First-principles data

Crystal & Symmetry & System & Theory & Theoretical minimum direct energy gap [eV] \\
\hline
monoclinic BrCdS2Sb & #12 & uniaxial [100] strain of -3% & HSE06@PBE & 2.293 \\
orthorhombic CeO6Th2 & #71 & uniaxial [001] strain of +0.8% & r2SCANh & 3.041 \\